ScAuSn(100)/tetragonal BaTiO3(100) | r²SCAN+rVV10 | interface separation energy 1.71 J/m2 | shortest film–substrate distance 2.03 Å | interfacial dipole -0.137 eV
Ga2AsP(112) [zincblende (110)]/SiC(110) [F-43m] | r²SCAN+rVV10 | interface separation energy 2.34 J/m2 | shortest film–substrate distance 1.98 Å | interfacial dipole -0.439 eV
Pmmn Cu3Al(100) on P-3m1 TiSe2(0001) | r²SCAN+rVV10 | interface separation energy 1.11 J/m2 | shortest film–substrate distance 2.38 Å | contact potential difference Φ(film) − Φ(substrate) -0.619 eV
Ti2AlC(0001)/CaCd2P2(10-11) | r²SCAN+rVV10 (remark: this method failed a lab check: work of separation) | interface separation energy 2.67 J/m2
W(110) contact to ML α-In2Se3 (octahedral In down) | r²SCAN+rVV10 with HSE06 band edges (remark: the sheet didn't stay whole; this method failed a lab check: a barrier's change between two contacts, against spectra) | electron barrier height 0.0543 eV | hole barrier height 1.48 eV
CoO(100) with a PbSe(100) overlayer | r²SCAN+rVV10 with HSE06 band edges | valence band offset ΔEv (positive if lower in the substrate) 0.590 eV | conduction band offset ΔEc (positive if lower in the substrate) -2.71 eV
Pm-3m LaB6(111) on P63/mmc V2AlC(0001) | r²SCAN+rVV10 | interface separation energy 4.16 J/m2 | shortest film–substrate distance 2.30 Å | contact potential difference Φ(film) − Φ(substrate) -0.953 eV
AlB2-type YSi2(10-11)/CaMg2As2(0001), coincidence cell 2 | r²SCAN+rVV10 | shortest film–substrate distance 2.55 Å | interfacial dipole 0.832 eV